## MgPb2Se3 [P-3m1], neutral Se vacancy (site 3 of 4), 48-atom cell, from the pure elements
HSE06 hybrid DFT results
remark: doubtful: it includes the strain energy of another functional's geometry
formation energy E_f: 2.3 eV

## Ti4Cu3Al [P4mm], Nb at the Ti position (site 2 of 4), 1-in-16 replacement
r2SCAN+SOC results
remark: doubtful: it includes the strain energy of another functional's geometry
ΔE_sub: 0.4 eV

## Sb4As2TeS3 [Cm]
MS-B86bl results
remark: doubtful: it includes the strain energy of another functional's geometry
E_f: -0.1 eV atom⁻¹

## In2FeCo9N3 [P-3m1]
r2SCAN meta-GGA results
atomic volume: 11 Å³/atom

## Y2PtTe [R3m]
HSEsol results
average DOS within approximately ±0.2 eV of the Fermi level: 0.251 states/eV per atom
mean magnitude of the group velocity on the Fermi surface: 4.252 10⁵ m/s

## Ta2Nb4MoC7 [R-3m], B at the C position (site 2 of 4), doped with 14.3% boron
SOGGA results
average DOS within approximately ±0.4 eV of the Fermi level: 0.394 states/eV per atom

## Pd5AgZn4(110) surface [P4/mmm], slab thickness = 8.2 Å
HSE06 hybrid DFT results
remark: doubtful
average DOS within approximately ±0.2 eV of the Fermi level: 0.230 states/eV per atom

## Au5Ag6Zn [Immm]
PET-OMat-S (machine-learned potential) results
Voigt–Reuss–Hill shear modulus: 21.02 GPa
polycrystalline Young's modulus (Hill): 59.09 GPa
Poisson's ratio (Hill): 0.406
vL (polycrystal): 3.146 km s⁻¹
polycrystalline shear wave velocity: 1.254 km s⁻¹
elastic Debye temperature θD: 162.7 K